Calculated properties

## Sc2CoCu [Fm-3m]
DFT-r2SCAN results
Sc 3d PDOS at E$_{F}$ (states/eV/Sc atom): 0.53
Co 3d PDOS at E$_{F}$ (states/eV/Co atom): 0.30
Cu 3d PDOS at E$_{F}$ (states/eV/Cu atom): 0.12